Within r²SCAN shifted to the HSE06 gap, Rb2NaHoF6 (space group Fm-3m) (remark: 4f levels left out) is found to have a long-wavelength index of refraction of 1.44, a high-frequency dielectric constant of 2.06, a n(589 nm) of 1.44, a V-number of 100, an E_onset (direct absorption, α = 1/μm) of 8.97 eV and a theoretical absorption onset energy minus bandgap of 0.12 eV. Th2Zn17-type Sm2Zn17 was studied in r2SCAN meta-GGA, where its lightness in the CIE L*a*b* color space equals 81, its a* (CIELAB colour) equals 2, its colour coordinate b* equals -6 and its CIELAB chroma C* equals 6. Within r2SCAN meta-GGA, monoclinic Ca3O13P4 (space group C2/c, No. 15) is found to have a ⟨q_Bader⟩(Ca) of 1.69 e, a ⟨q_Bader⟩(P) of 3.88 e and a ⟨q_Bader⟩(O) of -1.58 e. Within r2SCAN meta-GGA, orthorhombic BeO3Se (space group Pbca, No. 61) is found to have an electron effective mass me* along the c direction of 1.6 m_0, a b-axis electron effective mass of 2.7 m_0 and a conduction-band effective mass along a of 10 m_0. Within r2SCAN meta-GGA, orthorhombic BaPd2Sn (space group Pmmn, No. 59) is found to have a ρλ along the worst axis of 204 ×10⁻¹⁶ Ω m². orthorhombic Al2CrO5 (space group Cmcm, No. 63) was studied in r²SCAN+U, where its net magnetization equals 0.0 μB per atom. C9H10AgNO3 (space group P21) was studied in r²SCAN+rVV10, where its E_hull equals 184 meV atom⁻¹, its E_coh equals 4.85 eV/atom and its theoretical density equals 2.12 g/cm^3. Within r²SCAN+rVV10, orthorhombic NH4CdPO4·H2O (space group Pnma, No. 62) is found to have an average volume of nitrogen atoms by Bader partitioning of 16.8 Å³, an average volume of hydrogen atoms by Bader partitioning of 2.3 Å³, an average volume of cadmium atoms by Bader partitioning of 14.2 Å³, an average volume of phosphorus atoms by Bader partitioning of 2.8 Å³ and an average volume of oxygen atoms by Bader partitioning of 15.8 Å³. tetragonal AlB2Rh5Zr2 (space group P4/mbm, No. 127) was studied in r2SCAN meta-GGA, where its unscreened Drude plasma frequency ħω_p equals 4.03 eV, its minimum unscreened plasma energy over polarizations equals 1.90 eV, its energy of the lowest-lying plasmon equals 13.99 eV, its αs (opaque sample) equals 46 %, its visible light transmittance of a 10 nm film equals 25 % and its width of the hyperbolic region equals 0.00 eV. rhombohedral InLaPdPt (space group R3m, No. 160) was studied in r2SCAN meta-GGA, where its Fermi-level density of states g(EF) in the presence of SOC equals 0.51 per eV per atom. As measured, HfO2 (phase not stated) has a cohesive energy of 7.98 eV per atom (atomization enthalpy at 298 K, from measured heats, thermochemical cycle). Within r2SCAN meta-GGA, rutile HfO2 (space group P42/mnm, No. 136) is found to have a cohesive energy including spin-orbit coupling of 7.66 eV/atom. Within HSE06 hybrid DFT, KNaAgBr3 (space group P21/m) is found to have a theoretical energy gap of 3.6 eV. tetragonal Pt9Sc2V (space group P4/mmm, No. 123) was studied in r2SCAN meta-GGA, where its ⟨q_Bader⟩(Sc) equals 1.72 e, its ⟨q_Bader⟩(V) equals 1.43 e and its ⟨q_Bader⟩(Pt) equals -0.54 e. Within r2SCAN meta-GGA, YAu4GaAl2 (space group R-3m) is found to have an EFG Vzz (Y) of 1.48 ×10²¹ V/m², an asymmetry parameter η of the Y EFG tensor of 0.00, an EFG Vzz (Ga) of 1.49 ×10²¹ V/m², an asymmetry parameter η of the Ga EFG tensor of 0.00, a magnitude of the Ga quadrupole coupling constant of 6.15 MHz and a highest-frequency Ga NQR line of 3.07 MHz. triclinic C7H11NO4S (space group P-1, No. 2) was studied in r²SCAN+rVV10, where its EFG Vzz (N) equals 3.06 ×10²¹ V/m², its asymmetry parameter η of the N EFG tensor equals 0.24, its magnitude of the N quadrupole coupling constant equals 1.51 MHz, its highest-frequency N NQR line equals 1.23 MHz, its EFG Vzz (S) equals -0.98 ×10²¹ V/m² and its asymmetry parameter η of the S EFG tensor equals 0.86. Na3AgO2 (space group Ibam) was studied in HSE06 hybrid DFT, where its theoretical direct band gap equals 2.48 eV and its theoretical energy gap including spin-orbit interaction equals 2.27 eV.